- SrCaAsBr (space group P4/mmm): PBEsol (remark: without LO-TO splitting) highest Γ-point phonon frequency 174 cm^-1
- ScPb2PSe6 (space group Fm-3m): PET-MAD-S 1.6 (machine-learned potential) (remark: without LO-TO splitting) highest Γ-point phonon frequency 251 cm^-1